Calculated properties

Calculations on Ba4BiCl5 [Immm] with DFT (PBEsol) yield a computed energy gap of 1.05 eV.

With hybrid DFT (HSE06), we obtain for CrGe2 [P6222] (lattice fixed to that of CrSi2) a computed energy gap of 1.29 eV.

With DFT (PBEsol), we obtain for CaBiS2Br [C2/m] ((010)-plane biaxial strain: +2%) a computed energy gap of 2.02 eV.

Calculations on ordered Y2P0.5Sb0.5Bi [P2/m] with HISS yield a computed energy gap of 0.00 eV.

Calculations on ordered ZnS0.8Se0.2 [R3m] with DFT (LDA) yield a computed energy gap of 1.52 eV.

With HSEsol, we obtain for NaLaAuAs [F-43m] a computed energy gap of 0.46 eV.

With HISS+SOC, we obtain for Hf2CP [P63/mmc] a computed energy gap of 0.00 eV.

With HISS+SOC, we obtain for Sn2TiS6 [C2/m] a computed energy gap of 1.22 eV.